Formula  Space group  System  Method  Result
ordered Mg<sub>0.5</sub>Zn<sub>0.5</sub>Te  Pmn2<sub>1</sub>, no. 31  electrons as charge carriers  HSE06 + spin-orbit coupling  max. power factor/τ (Seebeck magnitude ≥ 100 μV/K, T = 300 K) 3.9 ×10¹⁰ W/(m K² s); max. power factor/τ (Seebeck magnitude ≥ 100 μV/K, T = 600 K) 21 ×10¹⁰ W/(m K² s)
ZnInON  Pmc2<sub>1</sub>, no. 26  -  DFT-r2SCAN  calculated nonpolar reference bandgap 0.43 eV